Relaxed structures from a DFT study of Mg on Al's site at the Al core of the 30° Shockley partial in AlSb (F-43m)

They can include metastable forms and reference structures, such as a clean host or a free molecule. Learned potentials proposed many of the starting structures, and made any amorphous part.

The defect in the dipole's cell (Al287MgSb288, net moment 1 μB), relaxed in r2SCAN:
576
Lattice="23.3494 -21.4254 1.0394 22.1577 21.4254 -0.9375 0 0 17.4789" pbc="T T T"
Sb 13.61 10.241 -0.393
Al 16.151 11.123 -0.263
Al 31.295 11.146 -0.328
Sb 18.73 6.681 -0.209
Sb 26.31 6.672 -0.166
Al 21.258 7.564 -0.169
Al 28.821 7.568 -0.218
Sb 21.229 10.239 -0.19
Sb 28.79 10.236 -0.233
Al 23.754 11.126 -0.181
Sb 16.181 13.806 -0.241
Al 18.719 14.695 -0.164
Al 26.275 14.694 -0.178
Sb 23.869 3.107 -0.077
Al 18.8 4.008 -0.134
Al 26.378 4 -0.093
Sb 23.756 13.801 -0.15
Sb 18.785 17.372 -0.082
Sb 26.301 17.368 -0.1
Al 16.571 0.451 0.042
Al 21.323 18.282 -0.048
Sb 14.114 -0.489 0.106
Al 24.012 0.437 0.055
Al 14.142 -3.169 0.289
Al 29.244 -3.135 0.284
Sb 31.901 -7.577 0.437
Al 11.688 -6.861 0.496
Al 34.434 -6.637 0.542
Sb 11.71 -4.233 0.503
Sb 34.447 -3.934 0.45
Sb 9.138 -7.627 0.643
Al 6.65 -3.147 0.776
Al 37.01 -3.066 0.886
Sb 6.701 -0.457 0.957
Al 4.251 0.483 1.042
Sb 44.871 -0.461 1.152
Al 42.382 0.454 1.201
Sb 37.159 -0.388 1.269
Sb 4.611 3.141 1.317
Al 7.184 4.002 1.405
Sb 7.238 6.684 1.502
Al 37.575 4.084 1.592
Sb 37.62 6.744 1.646
Al 9.79 7.539 1.704
Sb 12.441 3.07 1.821
Sb 35.061 3.279 1.815
Al 32.564 7.665 1.838
Sb 32.561 10.314 1.849
Al 12.342 11.16 1.768
Sb 14.912 6.677 1.871
Sb 17.431 10.241 1.933
Sb 10.437 -0.671 2.008
Al 14.969 3.997 1.954
Al 30.146 4.017 2.035
Sb 22.528 6.675 2.025
Sb 30.085 6.691 1.962
Al 17.447 7.563 1.962
Al 25.047 7.562 2.019
Sb 25.014 10.234 2.001
Al 19.963 11.128 1.992
Al 27.531 11.124 1.961
Sb 19.979 13.805 2.022
Sb 27.524 13.793 1.99
Al 22.508 14.698 2.045
Sb 20.081 3.115 2.075
Sb 27.645 3.112 2.1
Al 22.599 4.002 2.097
Sb 22.559 17.374 2.128
Al 25.084 18.284 2.111
Sb 32.716 -0.457 2.193
Al 12.827 0.44 2.229
Al 20.257 0.448 2.245
Al 22.919 -17.386 2.347
Sb 25.269 -0.462 2.261
Sb 17.758 -0.45 2.276
Al 27.762 0.44 2.254
Sb 20.396 -18.293 2.375
Sb 22.991 -14.712 2.436
Sb 22.922 -4.017 2.386
Al 17.884 -3.121 2.4
Al 25.439 -3.132 2.401
Al 17.973 -13.798 2.495
Al 25.52 -13.823 2.453
Sb 17.976 -11.13 2.529
Sb 25.543 -11.146 2.485
Al 28.076 -10.266 2.539
Al 20.493 -10.245 2.482
Sb 20.468 -7.574 2.468
Sb 28.065 -7.587 2.511
Al 15.427 -6.701 2.542
Al 22.986 -6.689 2.456
Sb 15.386 -4.031 2.486
Sb 30.552 -4.02 2.504
Al 30.597 -6.699 2.595
Al 10.406 -3.282 2.622
Al 33.074 -3.087 2.562
Al 35.038 0.732 2.6
Sb 33.164 -11.188 2.697
Al 12.938 -10.281 2.671
Sb 12.931 -7.628 2.7
Sb 35.713 -7.566 2.753
Al 7.878 -6.747 2.845
Sb 7.888 -4.085 2.912
Al 38.261 -6.705 2.967
Sb 38.32 -4.021 3.041
Al 8.168 0.443 3.037
Al 40.884 -3.143 3.147
Sb 3.066 -0.46 3.224
Al 0.585 0.462 3.272
Sb 41.134 -0.47 3.361
Al 38.642 0.417 3.414
Sb 8.507 3.076 3.574
Sb 38.803 3.109 3.723
Al 11.086 3.908 3.944
Sb 11.075 6.613 3.916
Al 36.367 7.624 3.851
Al 33.864 4.195 4.018
Sb 33.828 6.832 4.006
Al 13.61 7.546 4.032
Sb 13.613 10.243 3.976
Al 28.825 7.58 4.149
Sb 28.795 10.25 4.139
Al 16.152 11.129 4.104
Al 31.3 11.168 4.052
Sb 16.177 13.814 4.122
Sb 16.264 3.113 4.179
Sb 31.426 3.117 4.205
Al 18.793 4.002 4.24
Sb 18.728 6.677 4.163
Sb 26.314 6.679 4.207
Al 21.255 7.564 4.202
Sb 21.232 10.24 4.18
Al 23.756 11.131 4.189
Sb 23.767 13.807 4.22
Al 18.717 14.696 4.208
Al 26.29 14.704 4.192
Sb 23.874 3.112 4.296
Al 26.382 4.006 4.276
Sb 18.778 17.374 4.292
Sb 26.34 17.381 4.266
Al 21.316 18.281 4.326
Sb 21.529 -0.451 4.44
Al 16.444 0.447 4.426
Al 24.028 0.442 4.438
Al 31.523 0.425 4.405
Sb 24.167 -18.287 4.523
Al 26.707 -17.386 4.549
Sb 13.938 -0.468 4.503
Sb 29.026 -0.459 4.457
Al 19.149 -17.39 4.576
Sb 26.782 -14.709 4.639
Al 21.735 -13.817 4.629
Sb 24.257 -7.579 4.649
Sb 19.148 -4.014 4.589
Sb 26.726 -4.023 4.606
Al 21.656 -3.122 4.563
Sb 19.215 -14.712 4.662
Al 29.325 -13.831 4.716
Sb 21.751 -11.141 4.664
Sb 29.359 -11.146 4.735
Al 24.276 -10.254 4.667
Al 16.72 -10.244 4.725
Sb 16.696 -7.577 4.717
Al 19.207 -6.685 4.654
Al 26.785 -6.698 4.682
Al 14.103 -3.138 4.656
Al 29.249 -3.125 4.654
Sb 14.214 -11.148 4.826
Sb 31.914 -7.564 4.801
Sb 34.479 -3.912 4.798
Al 31.9 -10.262 4.856
Al 11.641 -6.7 4.867
Al 34.447 -6.623 4.901
Sb 11.607 -4.023 4.873
Sb 9.132 -7.597 5.021
Al 6.708 -3.144 5.144
Al 37.067 -3.11 5.23
Al 35.119 0.729 5.231
Sb 6.936 -0.464 5.257
Al 4.423 0.455 5.366
Sb 44.836 -0.462 5.537
Sb 37.441 -0.474 5.631
Al 42.35 0.457 5.582
Sb 4.638 3.127 5.676
Al 7.204 3.989 5.757
Al 37.614 4.102 5.926
Sb 7.25 6.677 5.857
Sb 37.635 6.758 6.011
Sb 35.129 3.245 6.138
Al 9.798 7.537 6.068
Al 12.343 11.163 6.136
Sb 12.415 3.057 6.201
Sb 14.905 6.667 6.244
Al 32.574 7.65 6.211
Sb 32.564 10.304 6.222
Al 14.949 3.983 6.331
Sb 30.089 6.693 6.328
Al 17.44 7.559 6.331
Sb 17.429 10.239 6.299
Al 27.528 11.125 6.332
Sb 20.08 3.117 6.445
Al 30.15 4.019 6.368
Sb 22.526 6.677 6.395
Al 25.044 7.565 6.388
Sb 25.011 10.236 6.372
Al 19.962 11.127 6.361
Sb 19.982 13.805 6.39
Sb 27.52 13.793 6.367
Al 22.512 14.701 6.412
Sb 32.991 -0.382 6.544
Sb 27.651 3.112 6.468
Al 22.597 4.004 6.466
Sb 22.571 17.377 6.491
Al 25.099 18.291 6.471
Sb 25.291 -0.456 6.645
Sb 17.752 -0.45 6.606
Al 20.248 0.448 6.596
Al 27.795 0.442 6.631
Sb 20.395 -18.291 6.742
Al 22.92 -17.384 6.718
Al 12.653 0.418 6.684
Sb 22.992 -14.708 6.805
Al 25.521 -13.814 6.823
Sb 20.47 -7.567 6.842
Al 22.99 -6.684 6.828
Sb 15.37 -4.025 6.838
Sb 22.927 -4.011 6.762
Al 17.87 -3.12 6.759
Al 25.447 -3.127 6.773
Al 17.986 -13.789 6.861
Sb 17.981 -11.122 6.901
Sb 25.55 -11.136 6.854
Al 28.084 -10.254 6.909
Al 20.498 -10.239 6.854
Sb 28.083 -7.572 6.879
Al 15.421 -6.695 6.901
Sb 30.591 -3.991 6.862
Al 33.119 -3.045 6.906
Al 12.934 -10.272 7.01
Sb 12.921 -7.615 7.013
Al 30.618 -6.678 6.96
Sb 33.167 -11.188 7.063
Sb 35.712 -7.562 7.119
Al 10.386 -3.228 7.142
Al 7.871 -6.736 7.229
Al 38.264 -6.719 7.344
Sb 7.878 -4.082 7.315
Sb 38.324 -4.036 7.423
Al 40.884 -3.144 7.528
Sb 3.125 -0.451 7.533
Al 8.057 0.458 7.546
Sb 10.423 -0.64 7.603
Al 0.632 0.46 7.605
Sb 41.126 -0.468 7.769
Al 38.659 0.493 7.804
Sb 8.471 3.098 7.96
Sb 38.815 3.157 8.089
Al 36.371 7.638 8.211
Al 11.063 3.904 8.319
Al 33.863 4.1 8.33
Sb 11.069 6.611 8.289
Sb 13.611 10.243 8.345
Sb 33.857 6.761 8.36
Al 13.603 7.546 8.402
Al 31.293 11.16 8.417
Sb 16.271 3.109 8.548
Sb 18.727 6.684 8.533
Al 28.82 7.569 8.516
Sb 28.79 10.239 8.507
Al 16.154 11.121 8.475
Sb 16.184 13.803 8.494
Sb 31.405 3.144 8.571
Al 18.79 4.01 8.608
Al 26.379 4.005 8.64
Sb 26.309 6.676 8.575
Al 21.254 7.567 8.572
Sb 21.229 10.242 8.551
Al 23.753 11.132 8.56
Sb 23.759 13.807 8.592
Al 18.722 14.695 8.577
Al 26.278 14.704 8.563
Sb 26.317 17.378 8.642
Al 31.647 0.486 8.702
Sb 23.87 3.11 8.663
Sb 18.791 17.374 8.663
Al 21.333 18.282 8.693
Sb 14.054 -0.466 8.838
Sb 21.496 -0.449 8.809
Sb 29.139 -0.449 8.803
Al 16.522 0.444 8.791
Al 24.005 0.439 8.802
Sb 24.177 -18.288 8.886
Al 19.175 -17.377 8.95
Al 26.719 -17.391 8.906
Al 21.643 -3.119 8.93
Sb 19.223 -14.702 9.032
Sb 26.788 -14.712 9
Al 21.744 -13.811 8.999
Sb 21.759 -11.135 9.033
Al 24.284 -10.247 9.036
Sb 24.27 -7.571 9.017
Al 19.194 -6.679 9.023
Al 26.799 -6.688 9.049
Sb 19.13 -4.007 8.957
Sb 26.751 -4.01 8.972
Al 14.109 -3.142 9.026
Al 29.282 -3.122 9.017
Al 29.333 -13.841 9.077
Sb 29.361 -11.153 9.101
Al 16.711 -10.239 9.093
Sb 16.68 -7.57 9.086
Sb 14.195 -11.124 9.191
Al 31.9 -10.266 9.224
Sb 31.911 -7.567 9.171
Al 11.679 -6.812 9.241
Sb 11.673 -4.185 9.247
Sb 34.46 -3.925 9.167
Al 34.444 -6.637 9.274
Sb 9.137 -7.613 9.389
Al 6.668 -3.12 9.522
Al 37.034 -3.151 9.601
Sb 6.757 -0.436 9.707
Al 4.293 0.472 9.777
Sb 37.356 -0.472 9.941
Sb 44.903 -0.462 9.893
Al 42.417 0.459 9.945
Sb 4.613 3.137 10.056
Al 7.186 3.997 10.138
Sb 7.24 6.681 10.237
Al 37.646 4.112 10.313
Sb 37.631 6.765 10.377
Al 9.793 7.534 10.44
Al 35.108 0.728 10.489
Al 12.341 11.158 10.507
Sb 12.431 3.059 10.566
Sb 35.112 3.33 10.558
Sb 14.908 6.674 10.611
Al 32.583 7.634 10.555
Sb 32.568 10.291 10.576
Al 14.954 3.992 10.694
Sb 30.092 6.692 10.695
Al 17.441 7.563 10.703
Sb 17.427 10.243 10.676
Sb 25.011 10.235 10.741
Al 19.96 11.129 10.733
Al 27.527 11.125 10.699
Sb 27.521 13.793 10.731
Sb 20.074 3.115 10.814
Sb 27.648 3.11 10.83
Al 22.593 4.002 10.833
Al 30.143 4.02 10.762
Sb 22.524 6.675 10.765
Al 25.042 7.563 10.758
Sb 19.977 13.807 10.766
Al 22.506 14.701 10.786
Sb 10.371 -0.65 10.901
Sb 22.562 17.377 10.873
Al 25.09 18.287 10.851
Sb 25.312 -0.457 10.981
Sb 32.835 -0.45 11.012
Sb 17.726 -0.447 11.023
Al 12.753 0.418 10.995
Al 20.23 0.446 10.986
Al 27.822 0.44 10.96
Sb 20.408 -18.288 11.116
Al 22.932 -17.384 11.087
Sb 22.93 -4.011 11.12
Al 17.865 -3.118 11.14
Al 25.451 -3.128 11.133
Sb 22.998 -14.709 11.173
Al 17.99 -13.788 11.232
Al 25.528 -13.82 11.189
Sb 25.552 -11.141 11.222
Al 20.499 -10.239 11.219
Sb 20.472 -7.568 11.203
Sb 28.08 -7.578 11.249
Al 22.991 -6.684 11.191
Sb 15.363 -4.019 11.221
Sb 30.584 -4.004 11.244
Sb 17.981 -11.122 11.264
Al 28.085 -10.26 11.275
Al 15.415 -6.69 11.281
Al 30.615 -6.691 11.335
Al 33.132 -3.124 11.322
Sb 33.164 -11.191 11.434
Al 12.935 -10.271 11.406
Sb 12.918 -7.614 11.439
Al 10.393 -3.228 11.402
Sb 35.709 -7.566 11.495
Al 7.873 -6.738 11.588
Al 38.263 -6.726 11.707
Sb 7.887 -4.082 11.66
Sb 38.322 -4.046 11.786
Al 40.878 -3.143 11.887
Al 8.175 0.439 11.864
Sb 3.085 -0.456 11.966
Al 0.597 0.459 12.023
Sb 41.123 -0.462 12.086
Al 38.653 0.49 12.166
Sb 8.487 3.086 12.323
Sb 38.806 3.159 12.484
Al 36.374 7.62 12.592
Al 11.067 3.901 12.678
Sb 11.072 6.609 12.658
Sb 33.839 6.799 12.729
Sb 13.609 10.242 12.717
Al 33.828 4.155 12.79
Al 13.605 7.544 12.771
Al 16.148 11.13 12.849
Al 31.305 11.152 12.78
Sb 16.255 3.106 12.918
Sb 18.722 6.674 12.903
Sb 26.315 6.676 12.94
Al 21.25 7.561 12.942
Al 28.825 7.577 12.885
Sb 21.228 10.237 12.92
Sb 28.795 10.245 12.873
Al 23.753 11.129 12.929
Sb 16.17 13.816 12.875
Al 18.71 14.7 12.949
Al 26.285 14.701 12.931
Sb 23.873 3.11 13.026
Sb 31.389 3.13 12.955
Al 18.785 3.998 12.98
Al 26.38 4.004 13.008
Sb 23.764 13.805 12.96
Sb 18.766 17.38 13.038
Sb 26.334 17.378 13.011
Al 24.035 0.44 13.149
Al 21.307 18.283 13.066
Sb 21.534 -0.452 13.159
Sb 29.057 -0.464 13.177
Al 16.417 0.44 13.187
Al 31.545 0.465 13.2
Sb 24.167 -18.289 13.267
Al 19.167 -17.379 13.321
Al 26.708 -17.389 13.285
Sb 19.147 -4.015 13.32
Sb 26.732 -4.022 13.339
Al 21.656 -3.123 13.294
Sb 13.899 -0.469 13.279
Sb 19.221 -14.703 13.403
Sb 26.782 -14.712 13.378
Al 21.742 -13.813 13.366
Sb 21.754 -11.137 13.401
Al 24.279 -10.253 13.403
Sb 16.695 -7.578 13.448
Sb 24.26 -7.577 13.384
Al 19.207 -6.686 13.389
Al 26.788 -6.699 13.418
Al 14.094 -3.137 13.407
Al 29.26 -3.135 13.395
Al 29.324 -13.834 13.45
Sb 29.356 -11.15 13.474
Al 16.72 -10.245 13.461
Sb 31.908 -7.573 13.546
Sb 14.212 -11.153 13.556
Al 31.898 -10.269 13.594
Al 11.637 -6.703 13.622
Sb 11.599 -4.026 13.636
Sb 34.476 -3.931 13.577
Al 34.442 -6.639 13.652
Sb 9.133 -7.612 13.753
Al 6.701 -3.149 13.885
Al 37.072 -3.135 13.977
Sb 6.903 -0.468 14.043
Al 4.402 0.457 14.137
Sb 37.427 -0.503 14.278
Sb 44.808 -0.458 14.276
Al 42.31 0.454 14.338
Sb 4.63 3.131 14.421
Al 7.192 4.004 14.494
Sb 7.243 6.686 14.602
Al 37.606 4.142 14.705
Sb 37.645 6.789 14.761
Al 9.794 7.538 14.806
Sb 12.396 3.04 14.949
Sb 35.105 3.378 14.935
Al 32.58 7.633 14.947
Sb 32.567 10.288 14.95
Al 12.34 11.159 14.878
Mg 35.125 0.682 15.048
Sb 14.897 6.657 14.984
Sb 17.424 10.234 15.041
Al 14.94 3.97 15.069
Al 30.126 4.027 15.138
Sb 22.528 6.673 15.132
Sb 30.085 6.696 15.065
Al 17.434 7.552 15.072
Al 25.046 7.559 15.125
Sb 25.011 10.231 15.109
Al 19.958 11.123 15.1
Al 27.528 11.117 15.069
Sb 19.977 13.802 15.128
Sb 27.517 13.785 15.104
Sb 20.083 3.114 15.18
Sb 27.634 3.108 15.202
Al 22.601 4.001 15.202
Al 22.506 14.698 15.151
Sb 22.56 17.375 15.23
Al 25.085 18.287 15.209
Sb 17.774 -0.456 15.336
Al 20.267 0.446 15.325
Al 27.772 0.436 15.343
Sb 25.276 -0.462 15.358
Sb 32.735 -0.503 15.405
Sb 20.384 -18.295 15.493
Al 22.912 -17.39 15.46
Sb 22.984 -14.714 15.546
Sb 22.925 -4.014 15.494
Al 17.881 -3.127 15.498
Al 25.443 -3.132 15.505
Al 12.659 0.413 15.506
Al 17.997 -13.774 15.605
Al 25.514 -13.824 15.561
Sb 17.986 -11.111 15.639
Sb 25.538 -11.149 15.593
Al 28.072 -10.274 15.648
Al 20.503 -10.236 15.592
Sb 20.472 -7.566 15.577
Sb 28.057 -7.598 15.62
Al 15.429 -6.707 15.639
Al 22.99 -6.686 15.564
Sb 15.383 -4.037 15.571
Sb 30.541 -4.049 15.615
Al 12.939 -10.293 15.749
Sb 12.932 -7.639 15.748
Al 30.589 -6.721 15.706
Al 33.061 -3.129 15.689
Sb 33.164 -11.189 15.805
Sb 35.707 -7.568 15.87
Al 10.38 -3.279 15.92
Al 7.871 -6.759 15.962
Al 38.253 -6.707 16.097
Sb 7.866 -4.102 16.054
Sb 38.3 -4.024 16.196
Al 40.86 -3.138 16.273
Sb 3.088 -0.453 16.283
Al 0.599 0.461 16.348
Al 7.996 0.478 16.317
Sb 10.37 -0.665 16.529
Sb 41.047 -0.459 16.522
Al 38.542 0.46 16.574
Sb 8.461 3.109 16.701
Sb 38.783 3.137 16.849
Sb 11.064 6.618 17.03
Al 36.36 7.634 16.968
Al 11.058 3.915 17.061
Al 33.831 4.15 17.13
Sb 33.831 6.8 17.131
Al 13.603 7.545 17.142
Sb 16.277 3.11 17.284
Sb 31.382 3.135 17.315
Sb 21.507 -0.452 17.541
Al 31.465 0.461 17.496
Sb 24.169 -18.289 17.629
Al 26.71 -17.389 17.647
Sb 28.995 -0.468 17.56
Al 19.142 -17.389 17.695
Sb 26.781 -14.713 17.742
Al 21.733 -13.819 17.741
Sb 19.14 -4.013 17.694
Sb 26.721 -4.028 17.713
Al 21.65 -3.123 17.667
Sb 19.212 -14.711 17.776
Al 29.325 -13.841 17.821
Sb 29.354 -11.156 17.845
Sb 21.75 -11.144 17.773
Al 24.274 -10.258 17.777
Al 16.713 -10.244 17.835
Sb 16.687 -7.576 17.825
Sb 24.255 -7.583 17.757
Al 19.201 -6.685 17.762
Al 26.781 -6.703 17.791
Sb 14.197 -11.131 17.935
Al 31.894 -10.272 17.966
